Crystal	Case	Functional	Si–N_LG distance (LG: leaving group) [Å]	Interatomic distance between Si and O in the new bond [Å]	Bond angle between the newly attached and departing groups [°]
intermediate in the aqueous cleavage of the Si-N bond of SiF3-NHSiH3 (a cluster model of silicon nitride) by acid hydrolysis with H3O⁺	no further explicit waters, etchant at 1 mol/L, associative path; at this point: adduct	B3LYP-D4/C-PCM	1.882	1.868	177